Computed values

A neutral W-on-Pt antisite (site 1 of 2) in WMo5Ir4Pt2 (Pmm2) (48-atom cell, from the pure elements) was studied in HSE06 (remark: doubtful: it includes the strain energy of another functional's geometry), where its formation energy equals 1.67 eV.
A neutral vacancy on the S sublattice (next to 1 Ta and 2 Zr) in Zr₃TaS₈ (R3̄m, No. 166) (24-atom supercell, referenced to the pure elements) was studied in HSE06+D3(BJ) (remark: doubtful: it includes the strain energy of another functional's geometry), where its formation energy equals 4.23 eV.
Within r²SCAN+D4, a neutral vacancy on the Se sublattice in Cs₅AuO₂Se (P4/mmm, No. 123) (36-atom supercell, referenced to the pure elements) (remark: doubtful: it includes the strain energy of another functional's geometry) is found to have a formation energy of 4.17 eV.
A neutral vacancy on the Pd sublattice (next to 5 Ga, 2 Ge and 6 Pd) in Pd₄Ga₃Ge (R3, No. 146) (32-atom supercell, referenced to the pure elements) was studied in PET-MAD-S 1.6 (machine-learned potential), where its formation energy equals 1.47 eV.
A neutral vacancy on the Au sublattice (site 1 of 2) in Ba₈RhAu₄ (R3̄m, No. 166) (26-atom supercell, referenced to the pure elements) was studied in rev-vdW-DF2 (remark: doubtful: it includes the strain energy of another functional's geometry), where its formation energy equals 0.94 eV.
A neutral vacancy on the Sn sublattice (site 2 of 3) in AgSn₅ (Fmmm, No. 69) (24-atom cell, Sn-rich growth conditions) was studied in PET-OMAD-S (machine-learned potential) (remark: doubtful: it relaxed to a cell whose proportions differ from the given one's by over 8%), where its formation energy equals 0.64 eV.
Within GGA-PBEsol, a neutral As-on-P antisite in In4PAs2Sb (P-42m) (32-atom cell, from the pure elements) is found to have a formation energy of -0.05 eV.
Within HSE06, a neutral vacancy on the B sublattice (site 2 of 2) in ordered In₀.₅Al₁.₅BP₃ (P1, No. 1) (24-atom supercell, referenced to the pure elements) (remark: doubtful: it includes the strain energy of another functional's geometry) is found to have a formation energy of 1.28 eV.
Within HSE06, a neutral Te vacancy in Cd8S5SeTe2 (Pmm2) (32-atom cell, from the pure elements) (remark: doubtful: it includes the strain energy of another functional's geometry) is found to have a formation energy of 2.79 eV.
A neutral O vacancy in YSO (Cmce) (36-atom cell, from the pure elements) was studied in SevenNet-l3i5 (machine-learned potential), where its formation energy equals 5.13 eV.
Within r²SCAN, neutral antisite Cu on the Al sublattice in ordered CuIn₀.₅Al₀.₅S₀.₅Se₁.₅ (P1, No. 1) (40-atom supercell, referenced to the pure elements) is found to have a formation energy of 2.31 eV.
A neutral Cd-on-Zn antisite in BeCdZnTe3 (P3m1) (24-atom cell, from the pure elements) was studied in vdW-DF3-opt2 (remark: doubtful: it includes the strain energy of another functional's geometry), where its formation energy equals 0.18 eV.